Q: What does optB88-vdW give for beta-InSe?
A: The cell volume per atom is 31.0 A^3/atom.